DFT results

We ran PET-OMAD-S (machine-learned potential) on AlIn5P4Sb2 in Cm (remark: without LO-TO splitting) and found that its highest phonon wavenumber at q = 0 (without LO–TO splitting) is 405 1/cm.
We ran hybrid DFT (HSE06) on LaSb2O4Cl in P4/mmm and found that its formation energy from the elements is -2.02 eV per atom.
We ran DFT (r2SCAN) on Pb4AtI7 in Cm (remark: doubtful: it includes the strain energy of another functional's geometry) and found that its formation energy from the elements is -0.92 eV per atom.
When W2V2STe7 in P3m1 (+2% biaxial strain in the (0001) plane) is calculated with rev-vdW-DF2, the average DOS within approximately ±0.4 eV of the Fermi level is 0.363 states/eV per atom, the spin polarization ratio near the Fermi energy is -13.06 %, the max. atomic spin moment ms is 0.895 Bohr magnetons, the E_strained − E_unstrained is 8.222 meV/atom and the average in-plane stress (tensile positive) is 2.739 GPa.